DFT results

DFT-r2SCAN gives a free-standing 1.04 nm thick (100) film of RuAl in No. 221 (conduction along [010] at 300 K, decomposed by atomic-sphere projection, ordered array of 5.6 nitrogen adatoms per nm² on the upper face of 7 atomic layers ending in aluminum on both sides) a relative contribution of atomic layer 6 from the top (ruthenium) to the ballistic conductance of 25.2 % and a relative contribution of atomic layer 7 from the top (aluminum) to the ballistic conductance of 1.9 %.